DFT results

## bare NiSi(010), in the setting Pnma, whose b is the shortest axis, surface Ni atom (bonded to 4 Si, and to Cl of the adsorbate; 0.1 Å above the adsorbate-free surface's top heavy atom) beside intact adsorbed BCl3, coverage 0.89 per nm²
PBEsol ΔSCF on r2SCAN+rVV10 geometries results
remark: its lab check passed, but had no case like this; the thin slab distorts; the surface is metastable, as it has a lower form; at best metastable, as a reacted form is lower
ΔEB(Ni 2p3/2) relative to the substrate line: -0.80 eV